First-principles data

DFT (r2SCAN) gives Na3Ir3Se5S (space group No. 8) an enthalpy of formation of -0.74 eV per atom.
r2SCAN+rVV10 predicts that Co2Ni2GaHg3 (space group Fmmm) (remark: doubtful: it includes the strain energy of another functional's geometry) has an enthalpy of formation of 0.24 eV per atom.
LAK predicts that LaLuFe2O6 (space group No. 155) (remark: doubtful: it includes the strain energy of another functional's geometry) has an enthalpy of formation of -2.79 eV per atom.
hybrid DFT (HSE06) gives CaYAu2Ga4 (space group No. 38) (remark: doubtful: it includes the strain energy of another functional's geometry) an enthalpy of formation of -0.67 eV per atom.
hybrid DFT (HSE06) gives MgZnS2 (space group No. 115) (remark: doubtful: it includes the strain energy of another functional's geometry) an enthalpy of formation of -1.23 eV per atom.
hybrid DFT (HSE06) predicts that YPd2AgGa2 (space group No. 164) (remark: doubtful: it includes the strain energy of another functional's geometry) has an enthalpy of formation of -0.76 eV per atom.
hybrid DFT (HSE06) gives Li2InGaSe4 (space group No. 121) an enthalpy of formation of -1.02 eV per atom.
r2SCAN+rVV10 gives HfZr2Se6 (space group No. 162) an enthalpy of formation of -1.57 eV per atom.
r2SCAN+D3(BJ) predicts that Sr3Ca3Pt3AgAu2 (space group No. 5) has an enthalpy of formation of -0.77 eV per atom.
DFT (PBEsol) gives RbCsK3F5 (space group No. 8) an enthalpy of formation of -2.68 eV per atom.
PET-OMat-S (machine-learned potential) predicts that Cd5HgS2Te4 (space group P3m1) has an enthalpy of formation of -0.43 eV per atom.
r2SCAN+D3(BJ)-ATM predicts that LuGaO3 (space group No. 155) has an enthalpy of formation of -2.88 eV per atom.
DFT (PBEsol) gives Al4NP3 (space group No. 160) an enthalpy of formation of -0.56 eV per atom.
r2SCAN+rVV10 gives MoCu3 (space group Pmm2) an enthalpy of formation of 0.28 eV per atom.
WC gives Sr2ScAg3 (space group No. 123) an enthalpy of formation of -0.23 eV per atom.
RPA@r2SCAN predicts that Hf2ZrN (space group Cmmm) has an enthalpy of formation of -0.96 eV per atom.